First-principles data

ωB97M-V/SMD//B3LYP-D4 predicts that the third intermediate in the aqueous cleavage of the In-O bond of In(OH)2(H2O)-OSi(OH)3 (a cluster model of a silicate of In) by HF2⁻ (3 further explicit waters, etchant at 1 mol/L, a path on which the metal first binds the new group; at this point: with the bond whole and a new group other than water on the metal) has a WBI(In–O_leaving) of 0.24, an intrinsic atomic orbital (IAO) charge on the In center of 1.58 e and a leaving-oxygen IAO charge of -0.89 e.